Computed values

| compound | case | functional | remark | result |
|---|---|---|---|---|
| N_O with added F near the a-SiO2/a-InGaZnO4 interface | at a depth of 6.5 Å in amorphous InGaZnO4 from interface 1 | HISS | one site in one model; a metastable level in HSE06; the glass itself may hold the carrier; includes a wider rearrangement of the stack; its depth differs with its charge; the same calculation in HSE06 missed its lab check | transition level above valence band of amorphous InGaZnO4 (+1/0) 3.33 eV; transition level above valence band of amorphous InGaZnO4 (0/-1) 2.90 eV |
| C_O with added F near the a-Al2O3/a-InGaZnO4 interface | at a depth of 1.2 Å in amorphous InGaZnO4 from interface 1 | HISS | one site in one model; one charge is only metastable; includes a wider rearrangement of the stack; an unsure charge correction; its depth differs with its charge; the same calculation in HSE06 missed its lab check | transition level above valence band of amorphous InGaZnO4 (+5/+4) 5.73 eV |